TaTi$_2$O$_6$ (space group P4$_2$/mnm), $\mathrm{Cl_{O}}$ (site 1 of 2), 1 in every 24 substituted; HSE06 hybrid DFT; average DOS within approximately ±0.4 eV of the Fermi level 0.040 states/eV per atom; degree of spin polarisation around E$_F$ 79.73 %; total spin moment m$_s$ of the cell 5 μB; largest on-site spin moment 0.637 μB
YbCdSn (space group P-62m), (10-10) surface, 19.4 Å film; r2SCAN meta-GGA; work function Φ 3.5 eV
Au$_4$AgZn$_2$Al (space group R-3m); HSE06 hybrid DFT; average DOS within approximately ±0.4 eV of the Fermi level 0.226 states/eV per atom
Hf$_3$Pd$_2$In$_3$(10-10) (space group P-62m), 6.4-Å-thick slab; SevenNet-0 (machine-learned potential); surface energy σ 1.6 J/m^2
Ti$_2$SbTe$_2$ (space group R-3m), two-dimensional structure, 1 layer thick; HSE06+D3(BJ) (remark: doubtful: it includes the strain energy of another functional's geometry); formation energy per atom -0.5 eV per atom
CuGa3Ge (space group P3121); DFT (PBEsol); average DOS within approximately ±0.4 eV of the Fermi level 0.326 states/eV per atom; mixing enthalpy with respect to P3121 CuGe$_4$ and P3121 CuGa$_4$ -23.56 meV per atom
Sn$_3$Ge$_5$Si$_4$ (space group Pm); HSE06 hybrid DFT; formation energy per atom 0.1 eV per atom
TiTaCo$_3$Cu (space group R3m), $\mathrm{Sc_{Ti}}$, 1 in every 4 substituted; PET-OMAD-S (machine-learned potential); substitution energy 0.0 eV
Ba$_6$Pt$_2$Au (space group P-31m), $\mathrm{La_{Ba}}$, 1 in every 18 substituted; r2SCAN meta-GGA; average DOS within approximately ±0.4 eV of the Fermi level 0.699 states/eV per atom
CuGaAl(100) (space group P4/nmm), 4.1-Å-thick slab; DFT-LDA (remark: doubtful); average DOS within approximately ±0.2 eV of the Fermi level 0.387 states/eV per atom
LaFe2Si (space group R-3m), (11-20) surface, 6.1 Å film; DFT (PBEsol); average DOS within approximately ±0.2 eV of the Fermi level 0.946 states/eV per atom; degree of spin polarisation around E$_F$ -20.01 %; largest on-site spin moment 1.741 μB
RhCo2Pt (space group I-4m2), (100) surface, 5.5 Å film; HSE06 hybrid DFT; work function Φ 4.5 eV